At the DFT-r2SCAN level, CaNi₄Si₂ (space group No. 136) shows a reflectance (450 nm) of 52 %, a reflectance (550 nm) of 59 %, a reflectance (633 nm) of 61 % and a reflectance (650 nm) of 62 %.
At the DFT-r2SCAN level, Sc₁₄ZrNb (space group No. 38) shows a field gradient Vzz (Zr) of -3.63 ×10²¹ V/m², a field gradient's asymmetry (Zr) of 0.70, a quadrupole coupling size (Zr) of 15.4 MHz, a highest NQR line (Zr) of 4.29 MHz, a field gradient Vzz (Nb) of 7.17 ×10²¹ V/m² and a field gradient's asymmetry (Nb) of 0.14.